Simulation summary

## K4CdZnSn2 in Cm
PBE0 results
remark: doubtful: it includes the strain energy of another functional's geometry
total energy minus that of the C2/m configuration in which 100% of pairs are unlike: -0.840 meV atom⁻¹

## Cs$_{4}$MgCdSn$_{2}$ in Cm
r²SCANh results
remark: doubtful: it includes the strain energy of another functional's geometry
total energy minus that of the C2/m configuration in which 100% of pairs are unlike: -9.395 meV atom⁻¹